DFT results

Calculations on the perovskite phase of PbTiO₃ (Amm2 phase, (001) film biaxially strained by +2%, pseudocubic setting with a ≤ b) with LDA (remark: not checked against measurements) yield a unit-cell dimension a of 4.001 Å, a b-axis length of 4.001 Å, a cell length c of 3.815 Å, a V per formula unit of 61.07 Å^3 and an average M–X–M angle between connected octahedra of 166.4 °.

Calculations on wurtzite AlN with Zn on 16.7% of the cation sites and Si on 16.7% of the cation sites ((0001) film at +3% biaxial strain, one quasi-random Al32Zn8Si8N48 cell) with r²SCAN (remark: not checked against measurements) yield an a-axis length of 3.196 Å and a c-axis length of 4.920 Å.